First-principles data

ScAg<sub>2</sub> (space group I4/mmm, no. 139) | r²SCAN | heat of formation: -0.30 eV per atom
PdAs<sub>3</sub> (space group Im-3, no. 204) | r²SCAN+rVV10 | mass density: 6.77 g/cm3 | ΔE vs. competing phases: 60 meV per atom | atomization energy per atom: 3.62 eV per atom | D(E<sub>F</sub>): 0.55 per eV per atom
LaThZn<sub>2</sub> (space group P4/mmm, no. 123) | r²SCAN | heat of formation: -0.25 eV per atom
CaHgB<sub>4</sub>O<sub>8</sub> (space group P-1, no. 2) | HSE (remark: without LO-TO splitting) | ω<sub>max</sub>(Γ): 1603 cm⁻¹
HgIF (space group Pmmn, no. 59) | DD-r²SCANH with spin-orbit coupling | calculated energy band gap: 1.96 eV
NaAgSe (space group P4/nmm, no. 129) | r²SCAN | calculated energy band gap: 0.55 eV
Pd4SiTe (space group P4/mmm) | r²SCAN | average volume per atom: 17.7 Å³/atom
cubic CsSnBr3 (space group Pm-3m) | r²SCAN | r2SCAN-calculated ε<sub>inf</sub>: 6.82
MgPd<sub>2</sub>Be (space group P4/mmm, no. 123) | GGA-PBEsol | resistivity of a square wire of width 8 nm at 300 K: 13.4 μΩ cm
CaPdP (space group P-6m2), wavelength: 633, thickness: 10 | r²SCAN | colour coordinate b*: 2 | chroma √(a*² + b*²): 2 | solar absorptivity of a planar surface: 47 % | daylight transmittance at a film thickness of 10 nm: 54 % | hyperbolic bandwidth: 0.62 eV | reflectivity difference ΔR between polarisations at λ = 633 nm: 28 points
Cu<sub>4</sub>SiS<sub>4</sub> (space group P2<sub>1</sub>/c, no. 14) | r²SCAN | mass density: 4.50 g/cm3 | ΔE vs. competing phases: 58 meV per atom | atomization energy per atom: 3.98 eV per atom
PtI<sub>3</sub> (space group C2/c, no. 15) | Boltzmann equation in r²SCAN+rVV10 | BTE-calculated mean phonon thermal conductivity κ<sub>ph</sub> at 300 K using the r²SCAN functional: 0.72 W/(m K)